At the r2SCAN level, a CoPdNi2(100) slab in I-4m2 (t_film = 8.9 Å) shows a vacuum work function of 4.75 eV.
At the r²SCAN+D3(BJ) level, a nanosheet of Ta2Pt3S2Se8 in C2/m (2 monolayers) shows a vacuum work function of 5.36 eV.
At the r2SCAN level, the (101) surface of ZrTi4 in I4/m (10.5 Å film) shows a vacuum work function of 3.57 eV.
At the r2SCAN level, a Rh3Pt(0001) slab in P6_3/mmc (t_film = 8.8 Å) shows a vacuum work function of 5.39 eV.
According to r²SCAN+rVV10, a CaYTeSe(11-20) slab in R3m (t_film = 4.2 Å) has a vacuum work function of 2.74 eV.
At the PBEsol level, a Hf3Pt2NiAl3(10-10) slab in P-62m (t_film = 12.2 Å) shows a vacuum work function of 4.14 eV.
At the r²SCAN+rVV10 level, the (100) surface of SrMgPdSi2 in I-4m2 (8.5 Å film) shows a vacuum work function of 3.60 eV.
According to HSE06, a (10-10)-oriented film of CoPt (~9 Å thick, outermost Pt replaced by Pd) has a vacuum work function of 4.91 eV.
At the HSE06 level, a MgInBi(001) slab in Pnma (t_film = 12.8 Å) shows a vacuum work function of 3.90 eV.
According to PBEsol, a Li3PrSb2(10-10) slab in P-3m1 (t_film = 7.9 Å) has a vacuum work function of 3.64 eV.
According to LDA, a (100)-oriented film of CaCuAl (thickness t ≈ 14 Å (ordered-cell indices), Zn substitution at the outermost Cu sites) has a vacuum work function of 3.52 eV.
At the PBEsol level, the (110) surface of CrTiZrN3 in I4mm (6.5 Å film) shows a vacuum work function of 2.90 eV.
According to PBEsol, a WRh3(100) slab in I4/mmm (t_film = 3.8 Å) has a vacuum work function of 4.92 eV.
At the HSE06 level, a (110)-oriented film of Zr2NbAg (~7 Å thick, outermost Ag replaced by Au) shows a vacuum work function of 4.19 eV.
At the PBEsol level, the (100) surface of MnGe2 in I4/mcm (11.7 Å film) shows a vacuum work function of 4.83 eV.
According to r2SCAN, the (001) surface of MnAlSi in P4/nmm (22.8 Å film) (remark: doubtful) has a vacuum work function of 4.79 eV.
At the LDA level, the (110) surface of Zr2CoGa in P21/m (9.1 Å film) shows a vacuum work function of 4.72 eV.
According to HSE06, a RhCo3Ni2(11-20) slab in P3m1 (t_film = 6.3 Å) has a vacuum work function of 4.18 eV.
According to r2SCAN, a TiAlV2C4(010) slab in C2/m (t_film = 5.9 Å) has a vacuum work function of 4.18 eV.
At the mBEEF level, a nanosheet of PtPd3Se8 in C2/m (2 monolayers) shows a vacuum work function of 5.22 eV.
According to r²SCAN+D4, a nanosheet of YbOBr in P4/nmm (3 monolayers) has a vacuum work function of 7.12 eV.
At the vdW-DF3-opt1 level, a Ti3Mo5(010) slab in C2/m (t_film = 11.2 Å) shows a vacuum work function of 4.72 eV.
At the vdW-DF3-opt2 level, the (101) surface of Hf4NiSn in P4/mcc (4.2 Å film) shows a vacuum work function of 4.25 eV.
At the r²SCAN+SOC level, the (11-20) surface of Ti2NSb in P63/mmc (8.0 Å film) shows a vacuum work function of 3.92 eV.
According to HSE06, a (010)-oriented film of TiRh2 (~8 Å thick, outermost Rh replaced by Ir) has a vacuum work function of 4.57 eV.
At the PBEsol level, a (001)-oriented film of ScHfNi (thickness t ≈ 8 Å (ordered-cell indices), Si substitution at the outermost Sc sites) shows a vacuum work function of 4.01 eV.
According to LDA+SOC, a L12 UIr3(111) slab (t_film = 4.6 Å) has a vacuum work function of 4.34 eV.
At the HSE06 level, a HfGe(100) slab in Cmcm (t_film = 9.3 Å) shows a vacuum work function of 4.35 eV.
At the r2SCAN level, a Fe3PdNi6(010) slab in P2_1/m (t_film = 8.1 Å) shows a vacuum work function of 4.93 eV.
According to r2SCAN, the (100) surface of Fe6Ga2Al in C2/m (5.9 Å film) has a vacuum work function of 3.74 eV.
At the PBEsol level, a TaNb2WC4(11-20) slab in R3m (t_film = 6.3 Å) shows a vacuum work function of 4.23 eV.
According to r2SCAN, the (100) surface of Sc4RuCo in I422 (12.5 Å film) has a vacuum work function of 2.64 eV.